Simulation summary

According to LAK, a freestanding sheet of InSbSTe₂ (remark: doubtful) has an electron affinity of 5.02 eV.

At the GGA-PBEsol level, a sheet of W2S3Se (+1% uniaxial strain in its plane, at right angles to a shortest lattice vector) (remark: doubtful) shows an electron affinity of 3.59 eV.

According to GGA-PBE, a sheet of SnPbSSe (+1.5% biaxial strain in its plane) (remark: doubtful) has an electron affinity of 2.94 eV.

According to revPBE, a freestanding sheet of ZrTe₂O₈ has an electron affinity of 6.28 eV.

At the GGA-PBE level, a freestanding sheet of CdTeMoO₆ (biaxial in-plane strain ε = +1.5%) shows an electron affinity of 4.57 eV.

At the HSE06@PBE level, a freestanding sheet of GeSn₃O₄ shows an electron affinity of 2.67 eV.

According to LAK, a freestanding sheet of tungsten disulfide (WS₂) has an electron affinity of 4.03 eV.

At the HSE06@PBE level, a freestanding sheet of BiSbS₃ (biaxial in-plane strain ε = +0.8%) (remark: doubtful) shows an electron affinity of 5.08 eV.